First-principles data

* hcp Ti (30-31)[1-210] symmetric tilt boundary: r2SCAN meta-GGA nearest-neighbour Ti–Ti spacing (minimum) 2.53 angstrom
* Pca2₁ ZrO2 with an uncompensated oxygen-vacancy concentration of 3.12% of the O sublattice, clamping: polar-phase (001) plane at +2% biaxial strain, orientation: lowest in energy for this phase, cell: Zr32O62: r2SCAN+rVV10 (remark: not checked against measurements) relative energy (polar Pca2_1 film = 0) -5.9 meV per formula unit
* gas-phase dissociation NbCl5(PMe3) → NbCl4(PMe3) + Cl: r2SCAN-D4//ωB97X-D3(BJ) (remark: not checked against measurements) bond cleavage energy at 0 K 3.17 eV
* amorphous HfO2 on amorphous In3GaZn2O8, model's 3 O atoms bonded to two Hf in the amorphous HfO2 in a stack: PBEsol on HSE06 geometries (remark: atoms' shifts narrowly missed their lab check; one small model of the interface) avg. initial-state O 1s CLS vs. mean BE in the a-HfO2 interior -0.58 eV, lowest initial-state shift ΔE_B of the O 1s level relative to its mean in the interior of the amorphous HfO2 -0.73 eV, maximum initial-state O 1s core-level shift relative to the mean line inside the amorphous HfO2 -0.34 eV
* indium zinc oxide (amorphous, 2 In per 1 Zn), In atom (bonded to 6 O at 2.11 to 2.48 Å), sample 8, generated by quenching, no defect introduced: HSE06 on r2SCAN geometries (remark: such values missed their lab check, which had only other elements; a learned potential made the glass) C_Q(¹¹⁵In) 165 MHz
* reactant complex of the gas-phase reaction Ru(C2H5)Cp(CO)2 + Si(CH3)(OSiH3)3 → Ru(C2H5)(CH3)(CO)2 + Si(OSiH3)3(cyclo[CHCHCHCHCH]), singlet; second reactant: a molecular model of a methyl; surface modeled: a low-k organosilicate: ωB97X-D3(BJ) silicon–carbon distance for the bond that the reaction forms 4.11 angstrom, silicon-carbon bond order from Mayer analysis for the bond that the reaction forms 0.00
* Hf(CH3O)(MeCp)2(CH3) adsorbed on Hf/N-terminated HfN(100): detailed balance with unit sticking on r2SCAN+rVV10//rev-vdW-DF2 (remark: the same calculation in rev-vdW-DF2 missed its lab check on binding energies) log10(k_d/s⁻¹) for desorption at 200 °C -10.6, log10(k_d/s⁻¹) for desorption at 300 °C -5.4, log10(k_d/s⁻¹) for desorption at 400 °C -1.7
* nitrided SiO2 on the polar faces of 4H-SiC, Si atom (bonded to 1 H at 1.48 Å and 3 C at 1.87 to 1.88 Å; bonded to the added H; 0.8 Å into the 4H-SiC from the interface at the Si face (0001) of 4H-SiC) at interstitial H (charge -1; 0.7 Å into the amorphous SiO2 from the interface at the Si face (0001) of 4H-SiC) in a stack: HSE06 ΔSCF (remark: atoms' shifts narrowly missed their lab check; one small model of the interface; the frozen core made Si's shifts 12% too large in test molecules) Si 2p core-level shift relative to the same atom in the defect-free structure -0.64 eV
* protolytic elimination of CH3OH from Ta(CH3O)4(OH) + H2O to form Ta(CH3O)3(OH)2 in the gas phase: ωB97M-V//ωB97X-D3(BJ) Eckart tunneling correction factor for the highest transition state at 100 °C 1, Eckart tunneling correction factor for the highest transition state at 200 °C 1, Eckart tunneling correction factor for the highest transition state at 300 °C 1, Eckart tunneling correction factor for the highest transition state at 400 °C 1
* indium gallium oxide (amorphous, 3 In per 1 Ga), O atom (bonded to 3 In and 1 Ga; to 4 In without the defect; 3.63 Å from the defect) at interstitial H (charge -1; as a hydroxyl; nearest metals Ga at 2.4 Å, In at 2.4 Å, In at 2.5 Å, In at 2.7 Å and In at 3.5 Å): HSE06 on r2SCAN geometries (remark: such values missed their lab check; a learned potential made the glass; metals trap two of the electrons, and in HSE06 such forms are almost never as stable as charge +1; includes a lasting rearrangement of the glass) C_Q (e²qQ/h) of ¹⁷O 1.32 MHz
* interstitial O near the interface of monoclinic HfO2(001) on amorphous SiO2, 5.5 Å into the amorphous SiO2 from interface 1, bonded to 1 O at charge +2, bonded to 2 Si at charge -2: HSE06 hybrid DFT (remark: one site in one model; shallow levels aren't counted; includes a wider rearrangement of the stack; the defect moves or rebonds away from this site; its depth differs with its charge) lowest-formation-energy charge state at the VBM of monoclinic HfO2 2 e, stable charge with the Fermi level at the CBM of monoclinic HfO2 -2 e
* (111)-oriented bixbyite In2O3 with a bare surface, C atom (bonded to H and 2 O, and to O of the surface) of intact adsorbed HCOOH, surface concentration Γ = 0.56 nm⁻²: r2SCAN on r2SCAN+rVV10 geometries (remark: at best metastable, as a reacted form is lower; a bond of the surface opens) ground-state q_Bader(C) 1.64 e, Bader atomic charge q(C) in the core-hole final state, hole charge counted 0.45 e, adsorbate Bader electron gain in the core-hole state (overstates charge transfer) 0.82
* indium zinc oxide (amorphous, 5 In per 1 Zn), O atom (bonded to 3 In and 1 Zn at 1.99 to 2.37 Å) (the higher in coupling of 2 such), sample 6, generated by quenching, no defect introduced: r2SCAN meta-GGA (remark: such values missed their lab check; a learned potential made the glass; the sign means little, as η is near 1) C_Q (e²qQ/h) of ¹⁷O 3.28 MHz, asymmetry parameter η of the electric field gradient tensor 0.95
* reaction Ru(dmpd)2* → Ru(CH3C(CH)CHC(CH2)CH3)(dmpd)* + H* on Ru(0001) precovered with 5.0 O per nm², 1.59 nm² cell, dmpd: 2,4-dimethylpentadienyl: harmonic transition-state theory on rev-vdW-DF2 (remark: this method missed its lab check on clean surfaces' barriers; any barrier to entering the layer is left out; may be too fast, as any rise to the separated fragments isn't counted) common logarithm of the reaction probability per surface collision from the gas phase at 300 °C, layer blocking not included 0.0
* sodium-doped HfO2 in the polar Pca2_1 phase, Na on 6.25% of cation sites with compensating V_O on 4.69% of O sites, fully relaxed, one Hf30Na2O61 special quasirandom structure (SQS), single-domain, x_1 along the long axis and x_3 along P, with P referenced to fluorite: GGA-PBEsol (remark: not checked against measurements) piezoelectric tensor component d31 4.8 pm/V, piezoelectric tensor component d32 -4.4 pm/V, piezoelectric tensor component d15 4.2 pm/V, piezoelectric tensor component d24 13.3 pm/V
* surface Co(CO)3(NO) splitting into Co(CO)3 and NO, all adsorbed, on Al/Co-terminated CoAl(110) precovered with 3.3 C2H5 per nm², simulation cell of 0.91 nm² in the surface plane: RPBE//rev-vdW-DF2 (remark: the barrier may be too high, as the path starts above the reactants' lowest state; the program warned about an electronic state; the clean surface's value is doubtful) change in apparent activation energy relative to the clean surface, both measured from the gas phase 0.65 eV
* reaction Ir(CH2CHCH2)3* + H* → Ir(CH2CHCH2)2* + CH3CHCH2* on the Ir(100) surface: harmonic transition-state theory on r2SCAN+rVV10//rev-vdW-DF2 (remark: the same calculation in rev-vdW-DF2 missed its lab check on barriers; only an estimate, as no saddle converged) log10 of the forward rate constant in s⁻¹ at 200 °C, per site at unit coverages 8.2, log10 of the forward rate constant in s⁻¹ at 300 °C, per site at unit coverages 9.0, log10 of the forward rate constant in s⁻¹ at 400 °C, per site at unit coverages 9.6, log10 of the backward rate constant in site⁻¹ s⁻¹ at 300 °C and unit coverages -23.9
* O/Al(100) at a coverage of 0.8 atoms/nm², recoil ejection of O from the surface, oxygen at the very top of the slab, attached through 3 O–Al bonds, recoiling perpendicularly outward, 0 K, 1.27 nm² cell: r2SCAN molecular dynamics (remark: this method missed its lab check on differences between elements' cohesive energies) threshold energy for recoil ejection 8.80 eV, ratio of threshold recoil energy to frozen-atom removal energy 1.18
* indium zinc oxide (amorphous, 1 In per 2 Zn), O atom (neighbours Zn at 2.00 Å (which has 4 O), Zn at 2.01 Å (4 O), Zn at 2.06 Å (4 O), In at 2.06 Å (4 O); 2.26 Å from the defect) at an O vacancy (charge +2; the missing O was bonded to 2 In and 2 Zn; nearest metals Zn at 2.2 Å, In at 2.5 Å, In at 2.6 Å, Zn at 2.7 Å and Zn at 3.1 Å), 1 eV line broadening, absolute energy scale set by the measured peak of ZnO: r2SCAN with half a core hole (remark: not checked against measurements; a learned potential made the glass) O K-edge XANES peak height (absolute cross section, peak 1 of 2) 1.34 Mb, maximum cross-section σ_max of O K-edge absorption peak 2 of 2 0.65 Mb
* HfO2 in Pca21, vacancy-magnesium pair (Va_O–Mg_Hf), charge -1, spin 1/2, on the O site with 3 Hf at a mean 2.10 Å, about C1 symmetry, nucleus: Hf with 6 O at 2.01 to 2.23 Å, 3.56 Å from the atom with the most spin: DD-PBE0 on HSE06 geometries (remark: the electron may be partly the host's own) Voronoi spin population of the atom 0.202 electrons
* amorphous In-Ga-Zn oxide (In:Ga:Zn = 2:1:3), Zn atom (bonded to 4 O; 3.72 Å from the defect) at an O vacancy holding two H (charge +2; as one H on metal and a hydroxyl; the missing O was bonded to 3 In and 1 Zn; nearest metals In at 2.0 Å, Zn at 2.3 Å, In at 2.4 Å, In at 2.8 Å and Zn at 2.8 Å): r2SCAN meta-GGA (remark: such values missed their lab check; a learned potential made the glass) ⁶⁷Zn quadrupolar coupling constant C_Q 43.3 MHz, asymmetry parameter η of the electric field gradient tensor 0.07
* wurtzite ZnS with Mg on 4.17% of the cation sites, stress-free, one quasi-random Zn46Mg2S48 cell: HSE06 hybrid DFT (remark: not checked against measurements) static k value perpendicular to the c-axis at fixed strain 8.02, static relative permittivity ε_r along c at constant strain 8.54, basal-plane high-frequency permittivity ε_∞,11, 3 ∥ c 5.01, high-frequency dielectric constant parallel to the c axis 5.10
* tetragonal SrTiO3(001), SrO-ended, hydroxylated and restructured, bearing OH bridged between two Sr as well as lattice OH, with 1.7 HCl nm⁻² adsorbed, removal of one surface atom as H2O(g), lateral cell area of 1.21 nm²: RPBE//r2SCAN+rVV10 (remark: not checked against measurements; a rebuilt layer, which a real surface needn't reach; an upper bound) E_rem, lowest value among the sites found, any ligands sourced from the surface 0.48 eV
* 4H-SiC in P63mc, Be on Si's site next to Ge on Si's site, 4H polytype, charge -1, spin 1/2, on the hexagonal site of Si and the hexagonal site of Si, about C1 symmetry, nucleus: C with 4 Si at 1.89 to 1.90 Å, 2.96 Å from the atom with the most spin: PBEsol on HSE06 geometries isotropic HFCC for ¹³C 8.02 MHz, axial component b of the carbon-13 hyperfine tensor (A∥ = a + 2b) 7.86 MHz, Voronoi spin population of the atom 0.070 electrons